the gas-phase dissociative electron attachment e⁻ + WH2Cl3 → WHCl3⁻ + H | CCSD(T)//ωB97X-D3(BJ) (remark: not checked against measurements; a structure keeps a stray imaginary mode) | reaction threshold energy from thermochemistry at 0 K 0.30 eV
uncovered (110) face of tungsten, Cl atom (in Cl2MoO; bonded to Mo, and to W of the surface) of the adsorbed product of the step MoO2Cl2 → MoOCl2* + O*, surface coverage 0.88 nm⁻² | r²SCAN+rVV10 (remark: the product may have lower forms) | chlorine–molybdenum bond length 2.52 Å | length of the Cl-W bond to the substrate 2.54 Å | vertical offset Δz from the highest non-H atom of the pre-adsorption surface 2.6 Å
intermediate of the gas-phase ligand exchange Ni(acac)2 + BH3 → NiH(acac) + BH2OC(CH3)(CHC(CH3)(O)), triplet, with both the old and the new bonds; acac: acetylacetonate | PBE0-D3(BJ)//ωB97X-D3(BJ) (remark: not checked against measurements; a ground state's spin is unsure) | enthalpy at 298 K with respect to the infinitely separated reactants -105.4 kJ mol⁻¹
substitutional hydrogen on an oxygen site (H_O) in amorphous Ga<sub>2</sub>O<sub>3</sub> | HSE (remark: a learned potential made the glass; not checked against measurements) | site-to-site standard deviation of the H incorporation energy into the vacancy from H<sub>2</sub> gas, per H, q = 0 (empty) and q = +1 (filled), E<sub>F</sub> at the CBM 0.33 eV | site-to-site standard deviation of the H incorporation energy into the vacancy from H<sub>2</sub> gas, per H, q = +2 (empty) and q = +1 (filled), E<sub>F</sub> at the CBM 0.49 eV
amorphous SiO<sub>2</sub> surface with an OH density of 4.1 nm⁻², tetraisopropoxohafnium adsorbed on a full inhibitor layer of acetic acid (bound by AcOH + OH* → C2H3O2* + H2O; 3.4 per nm²), surface cell area 1.45 nm² | ωB97M-V//r²SCAN+rVV10 (remark: not checked against measurements; one patch of a glass that a learned potential made; the slab has a lower form) | adsorption energy of the intact molecule, negative when bound -1.86 eV
S–Lu pair (neutral atoms, isolated), lowest electronic state found, head-on collision, vs. center-of-mass energy | scalar-relativistic LDA (remark: not checked against measurements) | minimum internuclear distance at a collision energy of 1 eV 1.666 Å | minimum internuclear distance at a collision energy of 3 eV 1.618 Å | minimum internuclear distance at a collision energy of 10 eV 1.493 Å | minimum internuclear distance at a collision energy of 30 eV 1.295 Å | minimum internuclear distance at a collision energy of 100 eV 1.035 Å | minimum internuclear distance at a collision energy of 300 eV 0.804 Å
aluminium nitride in No. 186, wurtzite, (10-10)[0001] shear, all other stress components relaxed | r²SCAN | Cauchy shear stress τ under 1.4% shear deformation 1.74 GPa | Cauchy shear stress τ under 3.5% shear deformation 4.34 GPa | Cauchy shear stress τ under 7% shear deformation 8.63 GPa | Cauchy shear stress τ under 10.5% shear deformation 12.8 GPa | Cauchy shear stress τ under 14% shear deformation 16.9 GPa | Cauchy shear stress τ under 17.5% shear deformation 20.7 GPa
ScNiSn in No. 189, r2SCAN-optimized geometry | r²SCAN + Boltzmann transport with a constant relaxation time (remark: this method missed its lab check on Hall coefficients for a constant mean free path; so anisotropic that a polycrystal's value can lie far from the mean) | ordinary Hall coefficient R<sub>0</sub> at 295 K in a weak field parallel to a (negative for electron-like carriers) 2.79 ×10⁻¹⁰ m³/C | ordinary Hall coefficient R<sub>0</sub> in the low-field limit (T = 295 K, H ∥ c, negative for electrons) 14.7 ×10⁻¹⁰ m³/C | orientation-averaged normal Hall coefficient at 295 K (low field, negative for n-type conduction) 6.75 ×10⁻¹⁰ m³/C
Pt(111) without adsorbates, one impact of a neutral 6.8 eV Xe atom, polar angle of incidence 45°, impact parameters of 0.44 Å and 1.89 Å with respect to two first-layer Pt atoms, surface temperature 0 K, depth counted downward from the top host atom | r²SCAN molecular dynamics (remark: one trajectory, not a mean) | instantaneous penetration depth of the projectile at 130.1 fs -1.82 Å | instantaneous penetration depth of the projectile at 136.1 fs -1.83 Å | instantaneous penetration depth of the projectile at 194.8 fs -2.59 Å | instantaneous penetration depth of the projectile at 222.9 fs -3.05 Å | instantaneous penetration depth of the projectile at 251 fs -3.51 Å | instantaneous penetration depth of the projectile at 307.3 fs -4.43 Å
homogeneous gas-phase protolytic reaction between TaI<sub>5</sub> and HCl producing TaClI<sub>4</sub> and HI | ωB97X-D3(BJ) | entropy of the singlet transition state relative to the separated reactants at 298 K and 1 bar -143.2 J/(mol K) | ZPVE term in the enthalpy barrier for the singlet channel with respect to infinitely separated reactants -4.8 kJ mol⁻¹
tantalum disilicide in No. 180, random distribution of tantalum vacancies, 5.8 defects per 100 lattice sites, i.e. 17% of the Ta sublattice, static lattice, directionally averaged | PBEsol + Kubo-Greenwood (remark: not checked against measurements) | residual electrical resistivity 181 μΩ cm | residual electrical resistivity normalized by defect concentration 31 μΩ cm per % of sites
dissociation of VOF<sub>2</sub> into VF<sub>2</sub> and O in the gas phase | r²SCAN-D4//ωB97X-D3(BJ) (remark: not checked against measurements) | dissociation energy at 0 K 6.30 eV
hexagonal gallium mononitride, vacancy-fluorine pair (V<sub>Ga</sub>–F<sub>i</sub>), charge +1, spin 3/2, about C3v symmetry, nucleus: N with 4 Ga at 1.94 to 1.96 Å, 2.95 Å from the atom with the most spin, mean of 6 alike | HSE (remark: a state with opposed spins is lower; the ground state is unsure) | isotropic part of the nitrogen-14 hyperfine tensor 1.59 MHz | ¹⁴N anisotropic hyperfine constant b (A∥ = a + 2b) 0.69 MHz | quadrupolar coupling constant C<sub>Q</sub> for nitrogen-14 0.08 MHz | Voronoi atomic spin population ρ 0.035 electrons | integrated s spin density inside the atomic PAW sphere 0.002 electrons | local p-channel spin population (PAW-sphere projection) 0.026 electrons
CHNH<sub>2</sub>(ads) → CNH<sub>2</sub>(ads) + H(ads) on the Ru(10-11) surface | rev-vdW-DF2 (remark: not checked against measurements) | reaction energy with each species adsorbed separately -0.65 eV
Cl impurity at the bcc Mo Σ7 (321)[-111] symmetric tilt GB, A = 0.93 nm² per solute | GGA-PBEsol (remark: the same calculation in r2SCAN missed its lab check) | E<sub>seg</sub> at the most favorable segregation site, relative to a substitutional site in bulk Mo (negative if bound) -1.96 eV
HCN* → CH* + N* on the Si-terminated (10-11) surface of hexagonal MoSi<sub>2</sub> | optB88-vdW//rev-vdW-DF2 (remark: the same calculation in rev-vdW-DF2 missed its lab check; a much lower path may exist) | E<sub>a</sub> from the adsorbed reactant 1.77 eV | E<sub>a</sub>,app (from the gas-phase reactant) -0.27 eV